Simulation summary

We ran rev-vdW-DF2 on ZrCuGa (space group P-6m2, hexagonal) and found that its formation energy is -0.47 eV/atom.
When ScTiAl4 (space group F-43m, cubic) is calculated with MS1, the formation energy is -0.40 eV/atom.
We ran PBEsol on SrPbLaTaO6 (space group Cm, monoclinic) and found that its formation energy is -2.75 eV/atom.
When Mg2Pt6B (space group Fm-3m, cubic) is calculated with LDA, the lowest zone-center optical phonon frequency (negative if imaginary) is 51.07 cm-1.